Simulation summary

* Ru(0001) with a quarter monolayer of atomic oxygen adsorbed at hcp hollows in a (2×2) arrangement, surface Ru atom (bonded to O and 9 Ru, and to Br of the adsorbate; 1.1 Å below the adsorbate-free surface's top heavy atom; one of 3 alike) beside reacted SiBr4 (split into Br2Si (on O and Ru) and 2 × Br (on Ru)), θ = 0.99 nm⁻²: r2SCAN+rVV10 (remark: other products may be lower) bond length Ru-O 2.03 Å, shortest bond length Ru-Ru 2.61 Å, longest bond length Ru-Ru 2.84 Å, bond length Ru-Br (to the adsorbate) 2.61 Å